We ran HSE06 on B on Al's site next to B on Al's site in wurtzite AlN (P63mc) (remark: some electrons of B_Al–B_Al(-2) may be the host's own) and found that its transition level above valence band (0/-2) is 5.13 eV and its transition level below conduction band (0/-2) is 0.47 eV. When a Sn_Bi center in half-Heusler ScNiBi (in the growth that favours it most) is calculated with r2SCAN with HSE06 band edges (remark: Its formation energy is below zero at every Fermi level, so either the crystal takes up this defect in bulk, or a competing phase that would limit it isn't listed), the formation energy with Fermi level at valence band top (charge 0) is -0.42 eV and the formation energy with Fermi level at valence band top (charge -1) is -0.41 eV. We ran RPA+ on r2SCAN's orbitals on Ar diffusing interstitially in β-gallium oxide (net charge 0) (remark: this method missed its lab check) and found that its migration barrier (along [0 1 0]) is 0.33 eV. We ran HSE06 on Mn₃Sb₄(N₂H₄)₂(OH)₂S₈(001) (P-1, #2) (outermost layer Sb, subsurface S, S, Sb and S, from the bulk band edges) and found that its ionization potential is 6.08 eV.